First-principles data

formula, space group, theory, density of states within about 0.2 eV of the Fermi level [states/eV per atom]
Ti2WNbC4, P4mm, OFR2, 0.360
GaMgPd4Zn2, "P4/mmm, no. 123", WC, 0.297